Simulation summary

| formula | space group | system | method | remark | result |
|---|---|---|---|---|---|
| Co1 Ni4 Pd1 | #65 | - | DFT (r2SCAN) | - | longest Co–neighbour distance in the first coordination sphere 2.575 Å |
| Co6 Ge1 Si2 Zn3 | #65 | biaxial ε$_∥$ = -2%, (001) plane | DFT (r2SCAN) | doubtful: two programs disagree under PBEsol | longest Co–neighbour distance in the first coordination sphere 2.729 Å |
| B4 Co2 La1 Ru2 Y1 | #21 | [100] axis strained uniaxially by +0.75% | DFT (r2SCAN) | - | longest Co–neighbour distance in the first coordination sphere 2.052 Å; mean transverse strain ε$_{trans}$ -0.166 % |
| Co2 Ni1 Ru2 | #10 | biaxial ε$_∥$ = -1%, (001) plane | DFT (r2SCAN) | - | longest Co–neighbour distance in the first coordination sphere 2.639 Å; strain along the (001) plane normal 0.579 % |